First-principles data

Compound	Space group	Case	Functional	Result
NiMn3Nb2(0001) slab	No. 194	outermost layer half a layer of Ni, subsurface Nb	DFT (r2SCAN)	average surface stress (fxx + fyy)/2 (positive in tension) -0.9 N/m
AgPdBa6(10-11) slab	No. 163	outermost layer Ba, subsurface Ba and Ag	DFT (r2SCAN)	work function 2.3 eV
BiSbTe2S	No. 160	-	hybrid DFT (HSE06)	calculated Eg (1L) 1.26 eV
Hf3N4	No. 12	Li_i defect, in the growth that favours it most	r2SCAN with HSE06 band edges	defect formation energy with EF halfway between the VBM and CBM -0.74 eV